crystal, space group, case, functional, computed band gap Eg [eV]
AgCu3Ni2Sn2, Pmm2, -, DFT (PBEsol), 0.00
As2Ba2I2PbSn, Pmm2, "m/n superlattice, m = 1, n = 1", PW91, 0.00